DFT results

| Formula | System | Functional | net spin population on the trimethylphosphane ligand from Hirshfeld partitioning |
|---|---|---|---|
| gaseous Ru(CO)2(PMe3)⁺ | doublet, cation of: dicarbonyl(trimethylphosphine)ruthenium | ωB97X-D3(BJ) | 0.01 |